{"compound": "low-density amorphous structure of InGaZnO4 at 5.53 grams per cubic centimetre", "system": "In atom (bonded to 5 O; 3.01 Å from the defect) at interstitial H (charge -1; as a hydroxyl; nearest metals In at 2.5 Å, In at 2.7 Å, Ga at 2.9 Å, In at 3.0 Å and Ga at 3.0 Å)", "method": "HSE06 on r2SCAN geometries", "remark": "such values missed their lab check, which had only other elements; a learned potential made the glass; it may ionize in a larger cell; metals trap two of the electrons, and in HSE06 such forms are almost never as stable as charge +1", "¹¹⁵In NMR quadrupolar coupling parameter C_Q [MHz]": 191}